crystal	case	theory	result
Li + Co system (two neutral atoms in free space)	lowest-lying state found, unrestricted orbitals	scalar-relativistic r2SCAN	⟨S**2⟩ at r = 0.7 Å 0.00; ⟨S**2⟩ at r = 0.8 Å 0.00; ⟨S**2⟩ at r = 0.9 Å 0.00; ⟨S**2⟩ at r = 1 Å 2.04; ⟨S**2⟩ at r = 1.1 Å 2.06; ⟨S**2⟩ at r = 1.2 Å 2.07
Cd + Xe system (two neutral atoms in free space)	lowest-lying state found, unrestricted orbitals	scalar-relativistic r2SCAN	⟨S**2⟩ at r = 3.75 Å 0.00
Li + Te system (two neutral atoms in free space)	lowest-lying state found, unrestricted orbitals	scalar-relativistic r2SCAN	⟨S**2⟩ at r = 0.1 Å 0.75; ⟨S**2⟩ at r = 0.125 Å 0.75; ⟨S**2⟩ at r = 0.15 Å 0.75; ⟨S**2⟩ at r = 0.2 Å 0.75; ⟨S**2⟩ at r = 0.25 Å 0.75; ⟨S**2⟩ at r = 0.3 Å 0.75
He + Ar system (two neutral atoms in free space)	lowest-lying state found, unrestricted orbitals	scalar-relativistic r2SCAN	⟨S**2⟩ at r = 1.2 Å 0.00; ⟨S**2⟩ at r = 1.3 Å 0.00; ⟨S**2⟩ at r = 1.4 Å 0.00; ⟨S**2⟩ at r = 1.5 Å 0.00; ⟨S**2⟩ at r = 1.6 Å 0.00; ⟨S**2⟩ at r = 1.8 Å 0.00